Simulation summary

[r2SCAN] diamond-cubic Ge [Fd-3m], C on Ge's site next to N on Ge's site, at the measured lattice, charge -3, C1 symmetry, atom: the defect's N, with 1 C and 1 Ge as neighbours: ∠C–N–Ge = 145 °